At the r²SCAN+rVV10 level, a C atom (in C2H6N; bonded to 3 H and N; C-N 1.45 Å) of reacted HfCp(NMe2)3 (split into C9H17HfN2 (on Al and N) and C2H6N (on Al)) on bare AlN(10-10) (coverage 0.59 per nm²) (remark: other products may be lower) shows a min. C-H bond distance of 1.09 Å, a length of the longest carbon–hydrogen bond of 1.10 Å and a vertical position with respect to the top non-H surface atom prior to adsorption of 2.8 Å.